{"compound": "vacant O site with 2 additional F near the a-SiO2/a-InGaZnO4 interface (model #2)", "system": "1.2 Å into the a-InGaZnO4 from interface 1", "method": "HISS", "remark": "one site in one model; the defect moves or rebonds away from this site; a nearby site is lower; a lower structure may be missing; not checked against measurements", "E_bind(2 F) referenced to free atoms, positive for binding, at E_F = E_V of a-InGaZnO4 [eV]": 2.72, "binding energy against dissociation into 2 free F atoms (positive = bound), at E_F = E_V + E_g/2 of amorphous InGaZnO4 [eV]": 6.28}